{"compound": "CeCrN₂", "space_group": "P2₁/c, no. 14", "method": "PBEsol+DMFT at 600 K with no 4f levels on tetravalent Ce", "instantaneous local moment by DMFT [μB]": 2.808, "lasting local moment by DMFT [μB]": 2.32}
{"compound": "Ca₂MnO₄", "space_group": "I4/mmm, no. 139", "method": "PBEsol+DMFT at 600 K, paramagnetic", "instantaneous local moment by DMFT [μB]": 3.097, "lasting local moment by DMFT [μB]": 2.89, "paramagnet's gap by DMFT [eV]": 1.6}
{"compound": "Cr₂N₆Th₃", "space_group": "I4/mmm, no. 139", "method": "r2SCAN+DMFT at 600 K, paramagnetic", "instantaneous local moment by DMFT [μB]": 2.413, "lasting local moment by DMFT [μB]": 1.72, "paramagnet's gap by DMFT [eV]": 0.0}
{"compound": "CaNi₄O₈", "space_group": "R3̄m, no. 166", "method": "r2SCAN+DMFT at 600 K, paramagnetic", "instantaneous local moment by DMFT [μB]": 1.84, "lasting local moment by DMFT [μB]": 1.78}
{"compound": "O₄Sr₂Tc", "space_group": "I4/mmm, no. 139", "method": "PBEsol+DMFT at 600 K, paramagnetic", "instantaneous local moment by DMFT [μB]": 2.78, "lasting local moment by DMFT [μB]": 2.53, "paramagnet's gap by DMFT [eV]": 0.8}
{"compound": "Sr2NdMn2O7", "space_group": "I4/mmm", "method": "r2SCAN+DMFT at 600 K, paramagnetic", "remark": "4f moments left out; 4f levels left out", "instantaneous local moment by DMFT [μB]": 3.138, "lasting local moment by DMFT [μB]": 2.92, "paramagnet's gap by DMFT [eV]": 0.0}